r2SCAN gives the yttrium rhodium phosphide YRh₃P (space group I4mm) a N(E_F) of 0.42 per eV per atom. r2SCAN predicts that the tin iridium oxide SnIrO₄ (space group Cmmm) has a V_zz at the Sn nucleus of -6.04 ×10²¹ V/m² and an electric field gradient asymmetry η at the tin nucleus of 0.53. r2SCAN gives NbPdAl (space group Cmcm) an ε″ (interband, 0.5 eV) of 89, an ε″ (interband, 0.75 eV) of 40, an ε″ (interband, 1 eV) of 29, an ε″ (interband, 1.25 eV) of 29, an ε″ (interband, 1.5 eV) of 22 and an ε″ (interband, 2 eV) of 17. r2SCAN gives VRuIrZn intermetallic (space group F-43m) a reflectance (λ = 450 nm) of 69 %, a reflectance (λ = 550 nm) of 66 %, a reflectance (λ = 633 nm) of 65 % and a reflectance (λ = 650 nm) of 65 %. r2SCAN gives Zr2NiAu3Al2 (space group P3m1) a PDOS(E_F) of zirconium 4d orbitals per eV per atom of Zr of 0.81, a PDOS(E_F) of nickel 3d orbitals per eV per atom of Ni of 0.54, a PDOS(E_F) of gold 5d orbitals per eV per atom of Au of 0.12 and a PDOS(E_F) of aluminum 3p orbitals per eV per atom of Al of 0.34. r2SCAN+rVV10 shifted to the HSE06 gap predicts that C₈H₁₇N₃O₅ (space group P2₁) has a n_b(589 nm) of 1.56, a n (λ = 589 nm, E at 46° to c) of 1.58 and a 589 nm refractive index along an indicatrix axis inclined at 34° to a of 1.62. r2SCAN predicts that Rh₁₀GeAs₄ (space group R-3m) has a mean Bader charge on rhodium atoms of -0.14 e, a mean Bader charge on germanium atoms of 0.52 e and a mean Bader charge on arsenic atoms of 0.22 e. r2SCAN gives MgRhPt intermetallic (space group Imma) a CIE L* of 85, a CIELAB a* (+ red, − green) of 0.00, a b* coordinate in CIELAB colour space of 2 and a CIELAB chroma C* of 2. r2SCAN+rVV10 predicts that BaAu₂Te₂S₆ (space group P-1) has a compression modulus of 10 GPa. r2SCAN gives Y₃Co₄Ga₂ intermetallic (space group C2/m) a modulus of rigidity (G) of 32.8 GPa, a modulus of elasticity in tension of 88.0 GPa, a Poisson's ratio of 0.34, a crystal density of 6.48 g cm⁻³, an inverse volume compressibility of 90.3 GPa and a universal elastic anisotropy (A_U) of 2.8. r2SCAN gives the zinc manganese sulfide Zn₄MnS₅ (space group Cm) a hole eff. mass (19° from a) of 0.66 m0, a hole effective mass m_h* at 19° from the (001) normal of 1.4 m0 and a hole effective mass along b of 3.7 m0. r2SCAN+rVV10 shifted to the HSE06 gap predicts that C₁₀H₂₀N₂O₃ (space group P1) has a n (λ = 589 nm, E at 15° to c) of 1.53, a real part of the refractive index at 589 nm with the electric field 5° off the b axis of 1.57 and a RI at 589 nm (almost normal to the bc plane) of 1.62. r2SCAN gives Ba₂Ge₂Si (space group C2/m) an average volume per atom of 30 Å3/atom. r2SCAN gives Hf3Cu8 (space group Pnma) a DOS at the Fermi level (SOC included) of 0.57 per eV per atom and a spin-orbit-corrected cohesive energy E_coh of 4.65 eV atom⁻¹. r2SCAN predicts that SrZnSn3 (space group I4mm) has a modulus of the zinc nuclear quadrupole coupling e²Qq/h of 4.56 MHz and a highest zero-field quadrupole resonance frequency of the Zn nuclei of 1.37 MHz. r2SCAN+rVV10 gives Ag₂ZnP₂S₆ (space group C2/c) an electron effective mass m* (in-plane) of 0.23 m0, an electron effective mass m_n* (density of states) of 0.44 m0, an effective DOS N_c (T = 300 K) of 7.3e+18 cm^-3, an energy difference between the first and second conduction bands of 0.00 eV, a hole effective mass of 1.7 m0 and a hole effective mass parallel to the layers of 1.5 m0.